Simulation summary

ZrV$_{2}$N (Cmmm) was studied in MS-B86bl, where its energy of formation equals -0.69 eV/atom.
CoIn$_{4}$Cu$_{5}$ (P3m1) was studied in r2SCAN meta-GGA, where its energy of formation equals 0.30 eV/atom.